First-principles data

According to HSE06 ΔSCF on r2SCAN geometries, Ga on Si's site next to P on Si's site in 4H-SiC in P63mc (4H polytype, charge 0, on the Si site with 4 C at 1.89 to 1.90 Å and the Si site with 4 C at 1.88 to 1.89 Å, atom: P with 4 C at 1.78 to 1.83 Å, part of the defect) (remark: such values missed their lab check, which had only other elements) has a core-level P 2p binding-energy shift (relative to P on Si's site at charge +1) of -0.49 eV.
According to r2SCAN ΔSCF, P on In's site next to Se on P's site in zinc-blende InP in F-43m (charge +1, atom: P with 3 P at 2.25 Å, part of the defect) (remark: such values missed their lab check, which had only other elements; one k-point can split like atoms by about 0.3 eV) has a core-level P 2p binding-energy shift (relative to the perfect crystal) of 1.85 eV, an initial-state part of the P 2p shift (relative to the perfect crystal) of 1.56 eV and a final-state (screening) part of the P 2p shift (relative to the perfect crystal) of 0.29 eV.
According to HSE06 ΔSCF on r2SCAN geometries, $\mathrm{Va_{P}}$-$\mathrm{H_{i}}$ in gallium monophosphide (GaP) (charge 0, atom: P with 4 Ga at 2.37 to 2.41 Å, 3.7 Å from the defect) (remark: such values missed their lab check, which had only other elements; one k-point can split like atoms by about 0.3 eV) has a core-level P 2p binding-energy shift (relative to the perfect crystal) of 0.13 eV.